With WC, we obtain for TiMoAs2 (space group Pmc21) (-1% uniaxial strain along [001]) a mean density of states in a window of roughly ±0.2 eV centred on E_F of 0.447 states/eV per atom.